DFT results

## triclinic NiV2O6, (001) slab, on: anion
r²SCAN+U results
H adsorption energy at an anion site: -1.06 eV

## CuTaO3 (C2/m), (110) slab
r²SCAN results
H adsorption energy at an anion site: 0.90 eV

## Mg2ScTaO6 (R3), (11-20) surface, on: anion
r²SCAN results
H adsorption energy at an anion site: 0.37 eV

## YVO3 (Pnma), (121) slab
r²SCAN+U results
H adsorption energy at an anion site: -0.22 eV